Simulation summary

Q: What does SevenNet-0 (machine-learned potential) give for ordered K₀.₂₅Cs₀.₇₅I (space group Cmmm)?
A: The shear modulus (Hill average) is 2.65 GPa, the Young's modulus (Hill average) is 7.30 GPa, the Poisson's ratio (Hill average) is 0.379, the longitudinal speed of sound in a polycrystal is 1.976 km/s, the transverse speed of sound in a polycrystal is 0.873 km/s and the elastic Debye temperature is 76.46 K.

Q: What does PET-MAD-S 1.6 (machine-learned potential) give for Ga4 N1 P2 Sb1 (space group Pm)?
A: The shear modulus (Hill average) is 41.37 GPa, the Young's modulus (Hill average) is 105.5 GPa, the Poisson's ratio (Hill average) is 0.276, the Vickers hardness (empirical estimate) is 6.247 GPa, the longitudinal speed of sound in a polycrystal is 5.159 km/s and the transverse speed of sound in a polycrystal is 2.870 km/s.